Simulation summary

Within DFT (r2SCAN), a 2D sheet of GaSF (No. 58) (2 layers) is found to have an electron effective mass of 0.34 electron masses.

BaHBr2 (P2/m) was studied in rSCAN, where its electron effective mass equals 0.50 electron masses.